Simulation summary

When orthorhombic ScHfAu4Si2 (Amm2) ((001) biaxial strain, ε = -1.6%) is calculated with r2SCAN meta-GGA, the longest distance from Si to its first shell of neighbours is 2.986 Å and the strain normal to the (001) plane is 1.641 %.
We ran mBEEF on cubic PbVO3 and found that its net moment is 0.2 μB/atom.
We ran HSE06 hybrid DFT on tetragonal Bi2O3 (P-421c) (uniaxial strain ∥ [110]: +0.5%) and found that its calculated band gap is 2.8 eV. In the lab, unstrained Bi2O3 (β, P-421c) shows a band gap of 2.58 eV (indirect).
When monoclinic Si (C2/m) is calculated with HSE06 hybrid DFT, the calculated smallest direct gap is 1.259 eV. In the lab, Si (Fd-3m) shows a smallest direct gap of 3.5 eV (approximate value).